Simulation summary

DFT-r2SCAN predicts that Ba₂MgO₆U (space group Fm3̄m) has a mean Bader atomic volume of barium of 22.6 Å^3, a mean Bader atomic volume of magnesium of 4.7 Å^3, a mean Bader atomic volume of uranium of 13.5 Å^3 and a mean Bader atomic volume of oxygen of 14.0 Å^3.

DFT-r2SCAN gives Al₃Mg₂S₈V (space group R3̄m) an average Mg Bader charge of 1.68 e, an average Al Bader charge of 2.37 e, an average V Bader charge of 1.59 e and an average S Bader charge of -1.51 e.